DFT results

Formula	Symmetry	Method	Elastic Debye temperature [K]
Mg2Zn3S3O2	P1	hybrid DFT (HSE06)	396.3
orthorhombic Ti$_3$CN$_2$	Cmcm, #63	DFT-PBEsol	975.3
rhombohedral Sr$_2$RhZn	R3m, #160	DFT-PBEsol	159.0
rhombohedral MgCd$_2$ZnS$_4$	R3m, #160	DFT-PBEsol	262.1
triclinic MgHg₂STeSe	P1, #1	DFT (r2SCAN)	167.4
Ti3V2C5	C2/m	DFT (r2SCAN)	979.2
Ga3PAs2	C2/m	DFT (r2SCAN)	298.5
LaHfRh2	P4/mmm	DFT-PBEsol	213.2